Simulation summary

| compound | symmetry | method | mean distance from the Ga site to its 7 nearest neighbours [Å] |
|---|---|---|---|
| MgGaF5 | C2/c, no. 15 | r2SCAN | 2.053 |